compound & symmetry & case & theory & remark & result \\
\hline
Ba1 Ga1 Ge1 N1 Sr1 & P21/m & electrons as charge carriers & r²SCAN+SOC & The undoped crystal's own electrons and holes change the coefficient by 10 μV/K or more up to 10¹⁹ per cm³ at 300 K, up to 10²⁰ at 600 K and up to 10²⁰ at 900 K, and the second set's often at heavier doping and lower temperature too. Those values, of which some even have their sign reversed, hang on the gap, and on giving electrons and holes the same relaxation time. r2SCAN usually makes a gap too narrow. HSE06 gives these bands a gap of 0.37 eV & Seebeck coefficient at 300 K and a carrier concentration of 1e+18 cm⁻³ 76 μV/K; Seebeck coefficient at 300 K and a carrier concentration of 1e+19 cm⁻³ -196 μV/K; Seebeck coefficient at 300 K and a carrier concentration of 1e+20 cm⁻³ -120 μV/K; Seebeck coefficient at 300 K and a carrier concentration of 1e+21 cm⁻³ -28 μV/K \\
InGa2N3 & Cmc21 & electrons & HSE06+SOC & - & largest ratio of power factor to scattering time at 300 K 1.6 ×10¹⁰ W/(m K² s); largest ratio of power factor to scattering time at 600 K 4.5 ×10¹⁰ W/(m K² s); largest ratio of power factor to scattering time at 900 K 8.1 ×10¹⁰ W/(m K² s) \\